Calculated properties

Ni3Si in Pm-3m, Fe migration by the vacancy mechanism, on Ni's site, paired with a vacancy of Ni
functional: DFT (r2SCAN)
Bader charge of Fe (at the transition state): 0.33 e
magnetic moment of Fe (at the transition state): 2.60 μB
relaxation volume (at the transition state): 0.9 Å³
shortest Fe-Ni distance (at the transition state): 2.29 Å
shortest Fe-Si distance (at the transition state): 2.50 Å